Simulation summary

compound; case; method; remark; result
wet-etch step in which H₃PO₄ and H₃O⁺ in water jointly break the Si-N bond of the SiCN cluster model Si(CH₂SiH₃)(OH)₂-NHSiH₃; 1 M pre-complexed etchant, +3 explicit H2O, associative route; PBE0-D3(BJ)/SMD//B3LYP-D4; "this method missed its lab check; ωB97M-V's Si-N barriers are far below those from measured etch rates"; "ΔG‡ at 25 °C (maximum rise in G from the reactants or any prior minimum) 39.7 kJ/mol; log10(k_Eyring/s⁻¹) per bond at 25 °C with 1 mol/L pre-associated etchant 5.8"
aqueous cleavage of the Si-O bond of Si(OH)₂-O in the ring Si(OH)₂O(SiH₂O)₃ (a cluster model of SiO₂) by HF; 3 additional explicit H₂O, etchant at 1 mol L⁻¹, alternative pathway (associative) rather than the lowest found; r2SCAN-D4/SMD//B3LYP-D4; this method missed its lab check; ΔG‡ at 25 °C (maximum rise in G from the reactants or any prior minimum) 48.9 kJ/mol
the aqueous cleavage of the Si-N bond of Si(NH2)3-NHSi(CH3)3 (a cluster model of SiCN) by water (helped by H3PO4); 3 further explicit waters, etchant at 1 mol/L, associative path; r2SCAN-D4/SMD//B3LYP-D4; "this method missed its lab check; probably overstates the barrier, as another protonated group would leave first; another of the molecules may react from a side branch more easily; rough, as its top isn't a saddle; ωB97M-V's Si-N barriers are far below those from measured etch rates"; "ΔG‡ at 25 °C (maximum rise in G from the reactants or any prior on- or off-path minimum) 42.7 kJ/mol; log10 of the per-bond transition state theory rate in s⁻¹ at 25 °C in 1 M etchant 5.3"
Y–O bond cleavage in YCl₂(H₂O)-OY(OH)₂(H₂O) (a cluster model of Y₂O₃) by HCl in aqueous solution; route starting with metal binding of the new group, in 1 M pre-associated etchant with 3 extra explicit solvent waters; r2SCAN-D4/SMD//B3LYP-D4; "this method missed its lab check; the metal has fewer neighbors than in many solids, so may react far more easily than its film; the metal may hold too few waters; ωB97M-V's barriers on metals are below measured ones; forms with a further bridge, which can be much lower, were left out"; "ΔG‡ at 25 °C (maximum rise in G from the reactants or any prior minimum) 47.3 kJ/mol; log10(k_Eyring/s⁻¹) per bond at 25 °C with 1 mol/L pre-associated etchant 4.5"
Si–O bond cleavage in Si(OH)F₂-OSiH₃ (a cluster model of SiO₂) by OH⁻ in aqueous solution; 1 M etchant, no further explicit water, associative path; ωB97M-V/C-PCM//B3LYP-D4; "this method missed its lab check; with so few waters the barrier may be far off"; "ΔG‡ at 25 °C (maximum rise in G from the reactants or any prior minimum) 66.9 kJ/mol; log10 of the per-bond transition state theory rate in s⁻¹ at 25 °C in 1 M etchant 1.1"
aqueous CH3C(O)OOH oxidation of Si-C in Si(OH)F₂-CH₃, a cluster model for low-k organosilicate glass; multistep oxidation in 1 M etchant with 3 extra explicit solvent waters; ωB97M-V/C-PCM//B3LYP-D4; "this method missed its lab check; probably too high, as this functional overestimates saddles with a long O-O bond"; "ΔG‡ at 25 °C (maximum rise in G from the reactants or any prior minimum) 136.8 kJ/mol; log10 of the per-bond transition state theory rate in s⁻¹ at 25 °C in 1 M etchant -11.2"
Si-N bond breaking in silicon nitride (modeled by the cluster Si(NH₂)(OH)₂-NH₂) by an aqueous F⁻/NH₄⁺ etchant; 1 M pre-complexed etchant, +3 explicit H2O, associative route; r2SCAN-D4/SMD//B3LYP-D4; "this method missed its lab check; ωB97M-V's Si-N barriers are far below those from measured etch rates"; "ΔG‡ at 25 °C (maximum rise in G from the reactants or any prior minimum) 35.2 kJ/mol; log10(k_Eyring/s⁻¹) per bond at 25 °C with 1 mol/L pre-associated etchant 6.6"
aqueous cleavage of the Si-N bond of Si(OPO(OH)2)(OH)2-NHSiH3 (a cluster model of nitride in phosphoric acid) by two HF; 1 M pre-complexed etchant, +3 explicit H2O, associative route; r2SCAN-D4/SMD//B3LYP-D4; "this method missed its lab check; ωB97M-V's Si-N barriers are far below those from measured etch rates"; "ΔG‡ at 25 °C (maximum rise in G from the reactants or any prior minimum) 35.4 kJ/mol; log10(k_Eyring/s⁻¹) per bond at 25 °C with 1 mol/L pre-associated etchant 6.6"